DFT results

| Formula | Symmetry | Functional | Remark | Formation energy from the elements [eV/atom] |
|---|---|---|---|---|
| SrGe3Te4 | Pm | PBEsol | - | -0.45 |
| PdPt5Ge3 | Amm2 | SCAN+rVV10 | doubtful: it includes the strain energy of another functional's geometry | -0.48 |
| Pb₅SnS₅Te | P3m1 | LDA | doubtful: it includes the strain energy of another functional's geometry | -0.46 |
| Zr₂WC₂ | P4/mbm | HSE06 | - | -0.34 |